First-principles data

Formula; Functional; Remark; Result
single In_ad on Si(111) with all top-layer Si atoms singly F-terminated; r2SCAN+rVV10; "this method missed its lab check on barriers; may depend on the cell and k-mesh; an idealized termination"; lowest-barrier direction's hop activation energy 0.115 eV
single Mg atom adsorbed on TiN(111) with a monolayer of NH in the positions the next N layer would occupy; RPBE; "the same calculation in r2SCAN+rVV10 missed its lab check on barriers; an idealized termination"; lowest-barrier direction's hop activation energy 0.540 eV
single Ge atom adsorbed on monolayer 1T-SnS2; r2SCAN+rVV10 in VASP; "this method missed its lab check on barriers; may depend on the cell and k-mesh"; lowest-barrier direction's hop activation energy 0.307 eV
a single Mo adatom on Al(111) under 1.5% of biaxial tension; DFT-PBEsol; "not checked against measurements; functionals disagree on its spin"; "lowest-barrier direction's hop activation energy 0.486 eV; activation energy for adatom exchange with a surface atom 0.126 eV"
a single Pt adatom on Cu(111) under 3% of biaxial tension; r2SCAN+rVV10; not checked against measurements; lowest-barrier direction's hop activation energy 0.068 eV
isolated Pb adatom on graphene; rev-vdW-DF2; the same calculation in r2SCAN+rVV10 missed its lab check on barriers; lowest-barrier direction's hop activation energy 0.006 eV
single Ir adatom on Pt(111) with both in-plane lattice constants reduced by 3%; DFT-PBEsol; not checked against measurements; lowest-barrier direction's hop activation energy 0.219 eV
single Cr atom adsorbed on monolayer 1T-PtSe2; HSE06//r2SCAN+rVV10; "the same calculation in r2SCAN+rVV10 missed its lab check on barriers; the program warned about an electronic state; may depend on the cell and k-mesh; assumes that the spin changes freely along the path"; lowest-barrier direction's hop activation energy 0.048 eV